Simulation summary

Within r2SCAN+rVV10, the etch step (*O)3Si(CH3) + HF(g) + H2O(g) → (*O)2SiF(CH3) + *OH + H2O(g) (HF breaking the Si-O back bond, with H2O as the proton's relay) on low-cristobalite SiO2(101) carrying 4.9 single silanol (≡Si–OH) sites per nm² (in-plane cell area of 1.63 nm²) is found to have a ZPE correction to the activation energy from the adsorbed state of 0.04 eV, a zero-point energy correction to the TS energy with respect to the isolated reactants of 0.22 eV, a ΔZPE for co-adsorption of both molecules prior to reaction of 0.19 eV and a zero-point energy correction to the reaction energy from separated reactants to separated products of 0.13 eV.

Within r2SCAN+rVV10, the etch step (*Si)2(*SiH)Si(OH) + HBr(g) → (*Si)2SiBr(OH) + *SiH2 (HBr breaking the Si-Si dimer bond) on Si(100)-(2×1), with one OH and one H on each dimer, and every OH on the same side of the row (1.18 nm² cell) is found to have a zero-point correction to the activation barrier from the adsorbed state of -0.06 eV, a ZPE correction to the transition-state energy (vs. separated reactants) of -0.01 eV, a ZPE correction to the adsorption energy before reaction of 0.05 eV and a reaction ZPE change, ΔZPE_rxn (product minus separated reactants) of 0.08 eV.